Calculated properties

* InGaZnO4 (amorphous, quench rate = 270 K/ps), In atom (bonded to 6 O; 3.65 Å from the defect) at interstitial H (charge +1; as a hydroxyl; nearest metals Zn at 2.6 Å, Zn at 2.6 Å, Zn at 2.7 Å, In at 2.9 Å and Ga at 3.1 Å): r2SCAN (remark: not checked against measurements; a learned potential made the glass; without the cell's charged background, about 0.2 eV higher per unit of positive charge; with the core hole its sign may differ) In 1s binding energy shift without final-state effects, relative to the In average in the defect-free film 0.08 eV, In 1s binding energy shift without final-state effects, relative to the same atom in the absence of the defect -0.05 eV